{"formula": "Au3Cu", "sg": "Pm-3m", "case": "+1% biaxial strain parallel to (111)", "xc": "DFT-r2SCAN", "mean biaxial stress (tension positive) [GPa]": 1.448}
{"formula": "CoSb2-type iridium pernitride", "case": "-1.5% biaxial strain parallel to (100)", "xc": "DFT-r2SCAN", "mean biaxial stress (tension positive) [GPa]": -14.99}